Simulation summary

r²SCAN predicts that TaI3Br (space group C2) has an electronic permittivity by r2SCAN of 6.10.

r²SCAN gives BiKP2O7 (space group No. 1) an electronic permittivity by r2SCAN of 2.88.

r²SCAN gives ZnAg2GeS4 (space group No. 121) an electronic permittivity by r2SCAN of 6.58.

r²SCAN predicts that LiNaTe (space group No. 62) has an electronic permittivity by r2SCAN of 4.78.

r²SCAN gives Na3LuO3 (space group P63/mmc) an electronic permittivity by r2SCAN of 3.29.

r²SCAN gives BiYTe3 (space group No. 166) an electronic permittivity by r2SCAN of 13.86.

r²SCAN gives InFr3Cl6 (space group No. 167) an electronic permittivity by r2SCAN of 2.54.

r²SCAN predicts that BaLi2GeSe4 (space group No. 121) has an electronic permittivity by r2SCAN of 5.26.

r²SCAN predicts that layered α-AlLiO2 has an electronic permittivity by r2SCAN of 2.91.

r²SCAN predicts that PbSO4 (space group No. 63) has an electronic permittivity by r2SCAN of 3.26.

r²SCAN gives Rb2As3 (space group No. 69) an electronic permittivity by r2SCAN of 5.22.

r²SCAN predicts that AlLiC (space group No. 62) has an electronic permittivity by r2SCAN of 6.74.

r²SCAN gives Bi2Ca2Ba (space group No. 164) an electronic permittivity by r2SCAN of 7.83.

r²SCAN predicts that RbF2 (space group No. 139) has an electronic permittivity by r2SCAN of 2.71.

r²SCAN gives TiBaLi2O4 (space group No. 40) an electronic permittivity by r2SCAN of 3.47.

r²SCAN gives WSrO4 (space group No. 141) an electronic permittivity by r2SCAN of 2.92.

r²SCAN gives LiAsSe2 (space group No. 9) an electronic permittivity by r2SCAN of 9.46.

r²SCAN predicts that HgTl2GeTe4 (space group No. 121) has an electronic permittivity by r2SCAN of 14.16.

r²SCAN predicts that lacroixite (NaAlPO4F) has an electronic permittivity by r2SCAN of 2.47.

r²SCAN predicts that PtLi2S2 (space group No. 71) has an electronic permittivity by r2SCAN of 6.40.

r²SCAN predicts that CuNa3C4 (space group No. 166) has an electronic permittivity by r2SCAN of 3.15.

r²SCAN gives defect chalcopyrite Ga2CdS4 (space group No. 82) an electronic permittivity by r2SCAN of 5.35. Experiment gives it an electronic permittivity of 6.2 (along c, 300 K).

r²SCAN predicts that AlLiS2 (space group No. 33) has an electronic permittivity by r2SCAN of 4.01.

r²SCAN predicts that BiAcBa2O6 (space group No. 225) has an electronic permittivity by r2SCAN of 4.34.